Computed values

Rb$_{2}$Zn$_{2}$F$_{7}$ (Cmmm, no. 65) by r2SCAN meta-GGA → mean Bader basin volume (Rb) 25.9 Å³, mean Bader basin volume (Zn) 9.3 Å³, mean Bader basin volume (F) 15.5 Å³
BaPd$_{5}$Ag$_{7}$ (Imm2, no. 44) by r2SCAN meta-GGA → mean Bader basin volume (Ba) 23.9 Å³, mean Bader basin volume (Pd) 17.9 Å³, mean Bader basin volume (Ag) 18.1 Å³
TlCuPS3 (P21/c) by r2SCAN meta-GGA → mean Bader basin volume (Tl) 31.2 Å³, mean Bader basin volume (Cu) 15.1 Å³, mean Bader basin volume (P) 11.1 Å³, mean Bader basin volume (S) 26.7 Å³
Sc$_{3}$In$_{2}$Ga (P4/mmm, no. 123) by r2SCAN meta-GGA → mean Bader basin volume (Sc) 13.3 Å³, mean Bader basin volume (In) 30.0 Å³, mean Bader basin volume (Ga) 26.2 Å³
Sc$_{5}$NiRu$_{4}$ (P4/mmm, no. 123) by r2SCAN meta-GGA → mean Bader basin volume (Sc) 10.2 Å³, mean Bader basin volume (Ni) 19.8 Å³, mean Bader basin volume (Ru) 22.7 Å³
Ti$_{2}$ICl$_{5}$ (Amm2, no. 38) by r2SCAN+U+rVV10 → mean Bader basin volume (Ti) 9.5 Å³, mean Bader basin volume (I) 43.9 Å³, mean Bader basin volume (Cl) 30.8 Å³
SrRuRhAs2 (I-4m2) by r2SCAN meta-GGA → mean Bader basin volume (Sr) 19.2 Å³, mean Bader basin volume (Ru) 18.4 Å³, mean Bader basin volume (Rh) 18.5 Å³, mean Bader basin volume (As) 22.1 Å³
CsRbAu2Se2 (Amm2) by r2SCAN+rVV10 → mean Bader basin volume (Cs) 36.1 Å³, mean Bader basin volume (Rb) 28.7 Å³, mean Bader basin volume (Au) 32.8 Å³, mean Bader basin volume (Se) 34.4 Å³
KLaGeSe$_{4}$ (P2$_{1}$, no. 4) by r2SCAN+rVV10 → mean Bader basin volume (K) 22.2 Å³, mean Bader basin volume (La) 22.1 Å³, mean Bader basin volume (Ge) 14.8 Å³, mean Bader basin volume (Se) 36.8 Å³
lithium rhodium tin oxide (Li4RhSnO6) (C2, no. 5) by r2SCAN meta-GGA → mean Bader basin volume (Li) 3.0 Å³, mean Bader basin volume (Rh) 10.7 Å³, mean Bader basin volume (Sn) 9.7 Å³, mean Bader basin volume (O) 13.6 Å³
Sc$_{2}$Fe$_{12}$P$_{7}$ (Pm, no. 6) by r2SCAN meta-GGA → mean Bader basin volume (Sc) 10.2 Å³, mean Bader basin volume (Fe) 10.5 Å³, mean Bader basin volume (P) 15.7 Å³
C$_{25}$H$_{34}$O$_{3}$ (P1, no. 1) by r2SCAN+rVV10 → mean Bader basin volume (C) 8.7 Å³, mean Bader basin volume (H) 6.7 Å³, mean Bader basin volume (O) 16.1 Å³
In$_{4}$GaI$_{5}$ (I4/m, no. 87) by r2SCAN+rVV10 → mean Bader basin volume (In) 31.9 Å³, mean Bader basin volume (Ga) 25.4 Å³, mean Bader basin volume (I) 48.2 Å³
SrAl$_{2}$Sb$_{2}$ (R$\bar{3}$m, no. 166) by r2SCAN+rVV10 → mean Bader basin volume (Sr) 20.7 Å³, mean Bader basin volume (Al) 12.9 Å³, mean Bader basin volume (Sb) 48.3 Å³
Sr$_{2}$Pt$_{4}$AlGe$_{3}$ (P$\bar{4}$m2, no. 115) by r2SCAN meta-GGA → mean Bader basin volume (Sr) 17.5 Å³, mean Bader basin volume (Pt) 25.9 Å³, mean Bader basin volume (Al) 7.8 Å³, mean Bader basin volume (Ge) 16.5 Å³
dysprosium nickel phosphide (DyNi4P2) (P42/mnm, no. 136) by r2SCAN meta-GGA → mean Bader basin volume (Dy) 14.1 Å³, mean Bader basin volume (Ni) 11.1 Å³, mean Bader basin volume (P) 15.1 Å³
RhPtGaAl (P4mm, no. 99) by r2SCAN meta-GGA → mean Bader basin volume (Rh) 18.8 Å³, mean Bader basin volume (Pt) 21.2 Å³, mean Bader basin volume (Ga) 10.9 Å³, mean Bader basin volume (Al) 5.1 Å³
La$_{2}$Zn$_{3}$Si (Fmmm, no. 69) by r2SCAN meta-GGA → mean Bader basin volume (La) 23.7 Å³, mean Bader basin volume (Zn) 20.9 Å³, mean Bader basin volume (Si) 26.4 Å³
RhAgZn$_{6}$ (Pmm2, no. 25) by r2SCAN meta-GGA → mean Bader basin volume (Rh) 18.0 Å³, mean Bader basin volume (Ag) 17.4 Å³, mean Bader basin volume (Zn) 12.9 Å³
SrRh$_{6}$Ge$_{4}$ (P$\bar{6}$m2, no. 187) by r2SCAN meta-GGA → mean Bader basin volume (Sr) 16.4 Å³, mean Bader basin volume (Rh) 16.9 Å³, mean Bader basin volume (Ge) 13.7 Å³
PTeS$_{3}$ (P2$_{1}$/c, no. 14) by r2SCAN+rVV10 → mean Bader basin volume (P) 11.2 Å³, mean Bader basin volume (Te) 32.8 Å³, mean Bader basin volume (S) 28.9 Å³
C7H2AgI3O2 (P21/c) by r2SCAN+rVV10 → mean Bader basin volume (Ag) 20.1 Å³, mean Bader basin volume (H) 6.6 Å³, mean Bader basin volume (C) 10.0 Å³, mean Bader basin volume (O) 14.7 Å³, mean Bader basin volume (I) 42.0 Å³
La$_{12}$MgCu$_{5}$ (Immm, no. 71) by r2SCAN meta-GGA → mean Bader basin volume (La) 31.7 Å³, mean Bader basin volume (Mg) 37.4 Å³, mean Bader basin volume (Cu) 26.0 Å³
ScCoPdIn (F$\bar{4}$3m, no. 216) by r2SCAN meta-GGA → mean Bader basin volume (Sc) 10.5 Å³, mean Bader basin volume (Co) 16.3 Å³, mean Bader basin volume (Pd) 21.1 Å³, mean Bader basin volume (In) 18.4 Å³
NiPtGe$_{2}$ (Pmn2$_{1}$, no. 31) by r2SCAN meta-GGA → mean Bader basin volume (Ni) 12.1 Å³, mean Bader basin volume (Pt) 19.2 Å³, mean Bader basin volume (Ge) 14.3 Å³
Mg$_{4}$Cu$_{2}$Zn$_{3}$ (C2/m, no. 12) by r2SCAN meta-GGA → mean Bader basin volume (Mg) 7.2 Å³, mean Bader basin volume (Cu) 24.4 Å³, mean Bader basin volume (Zn) 24.4 Å³
CsK$_{2}$ZnH$_{5}$ (I4/mcm, no. 140) by r2SCAN meta-GGA → mean Bader basin volume (Cs) 37.0 Å³, mean Bader basin volume (K) 22.9 Å³, mean Bader basin volume (Zn) 17.5 Å³, mean Bader basin volume (H) 14.5 Å³
plutonium niobium oxide (PuNb2O8) (C2/m, no. 12) by r2SCAN+U → mean Bader basin volume (Pu) 14.5 Å³, mean Bader basin volume (Nb) 9.4 Å³, mean Bader basin volume (O) 13.1 Å³
Ga$_{3}$Sn (I4/mmm, no. 139) by r2SCAN meta-GGA → mean Bader basin volume (Ga) 19.6 Å³, mean Bader basin volume (Sn) 23.9 Å³
BiTiS2 (P2/c) by r2SCAN meta-GGA → mean Bader basin volume (Bi) 30.6 Å³, mean Bader basin volume (Ti) 9.2 Å³, mean Bader basin volume (S) 24.2 Å³
Pd$_{3}$Au$_{3}$InAl$_{2}$ (P$\bar{6}$2m, no. 189) by r2SCAN meta-GGA → mean Bader basin volume (Pd) 18.1 Å³, mean Bader basin volume (Au) 21.0 Å³, mean Bader basin volume (In) 14.5 Å³, mean Bader basin volume (Al) 7.7 Å³
PbAt$_{4}$O$_{12}$ (P$\bar{1}$, no. 2) by r2SCAN meta-GGA → mean Bader basin volume (Pb) 14.4 Å³, mean Bader basin volume (At) 16.1 Å³, mean Bader basin volume (O) 15.9 Å³